Simulation summary

Within DFT-r2SCAN, hexagonal Ca6 P1 Sn2 in P-62m is found to have a ΔEf of -0.78 eV atom⁻¹.
Within DFT-r2SCAN, SrCaAuSi3 in Fmmm is found to have a ΔEf of -0.68 eV atom⁻¹.
Within DFT-r2SCAN, tetragonal Sc4 Zn5 Zr1 in P4/mmm is found to have a ΔEf of -0.39 eV atom⁻¹.
rhombohedral Cd1 Cl8 Cs3 K3 in R-3m was studied in r2SCAN+rVV10, where its ΔEf equals -2.11 eV atom⁻¹.
Within r2SCAN+U, triclinic Co1 O24 P6 V3 in P1 is found to have a ΔEf of -2.27 eV atom⁻¹.
Within DFT-r2SCAN, Hf2PdGa in Amm2 is found to have a ΔEf of -0.59 eV atom⁻¹.
Within r2SCAN+U, monoclinic Fe1 Li4 O12 W3 in P2 is found to have a ΔEf of -2.22 eV atom⁻¹.
Within r2SCAN+rVV10, rhombohedral Ca1 Ce3 K4 S8 in R-3m is found to have a ΔEf of -2.09 eV atom⁻¹.
Within DFT-r2SCAN, trigonal Ca2 Pd1 Zn6 in P-3m1 is found to have a ΔEf of -0.35 eV atom⁻¹.
Within DFT-r2SCAN, monoclinic Cu5 Pd1 Pt6 in P2/m is found to have a ΔEf of -0.13 eV atom⁻¹.
Within DFT-r2SCAN, monoclinic Ge1 La4 Si1 in C2/c is found to have a ΔEf of -0.61 eV atom⁻¹.
Within DFT-r2SCAN, Sr2PtGe2 in C2/m is found to have a ΔEf of -0.83 eV atom⁻¹.
rhombohedral C2 K2 Mn1 O6 in R-3m was studied in r2SCAN+U, where its ΔEf equals -1.94 eV atom⁻¹.
Within DFT-r2SCAN, monoclinic Ce1 N4 Pu1 Sr2 in P2/m is found to have a ΔEf of -1.36 eV atom⁻¹.
Within r2SCAN+rVV10, triclinic C₁₂H₁₃N₃ in P-1 is found to have a ΔEf of -0.01 eV atom⁻¹.
Within r2SCAN+rVV10, La3Sb2As in Immm is found to have a ΔEf of -1.60 eV atom⁻¹.
Within DFT-r2SCAN, tetragonal Ag3 Ca2 Ga4 In1 in P-4m2 is found to have a ΔEf of -0.32 eV atom⁻¹.
orthorhombic Ba1 O12 Pb3 Ti4 in Pmm2 was studied in DFT-r2SCAN, where its ΔEf equals -2.76 eV atom⁻¹.
Within r2SCAN+rVV10, monoclinic C₇H₅MgNO₅ in P2₁/c is found to have a ΔEf of -0.81 eV atom⁻¹.
tetragonal Ag1 Ba2 Ge3 Mg4 in P-4m2 was studied in DFT-r2SCAN, where its ΔEf equals -0.46 eV atom⁻¹.
Within r2SCAN+U+rVV10, KLiFe2Cl8 in C2/m is found to have a ΔEf of -1.41 eV atom⁻¹.
trigonal Cs1 I6 Mg1 Y1 in P312 was studied in r2SCAN+rVV10, where its ΔEf equals -1.50 eV atom⁻¹.
monoclinic Mo1 Na1 O6 Si2 in C2/c was studied in r2SCAN+U, where its ΔEf equals -2.62 eV atom⁻¹.
triclinic Ag1 Ce1 Cl8 K2 in P-1 was studied in r2SCAN+rVV10, where its ΔEf equals -1.85 eV atom⁻¹.
Zr4FeCoP2 in Pm was studied in DFT-r2SCAN, where its ΔEf equals -0.89 eV atom⁻¹.
Within r2SCAN+rVV10, Tl3Y2BiSe6 in C2/m is found to have a ΔEf of -1.24 eV atom⁻¹.
Hf2MnAu in P4/mmm was studied in DFT-r2SCAN, where its ΔEf equals -0.30 eV atom⁻¹.
Gd3FeAlS7 in P63 was studied in DFT-r2SCAN, where its ΔEf equals -1.84 eV atom⁻¹.
orthorhombic As1 Ba1 Bi1 Pt1 in Cmcm was studied in r2SCAN+rVV10, where its ΔEf equals -0.85 eV atom⁻¹.
Within DFT-r2SCAN, orthorhombic In4 Mg4 Sr3 in Immm is found to have a ΔEf of -0.39 eV atom⁻¹.
cubic Cu2 Sn1 in Fd-3m was studied in DFT-r2SCAN, where its ΔEf equals 0.11 eV atom⁻¹.
tetragonal Ga4 Mg1 Zn4 in I4/mmm was studied in DFT-r2SCAN, where its ΔEf equals 0.04 eV atom⁻¹.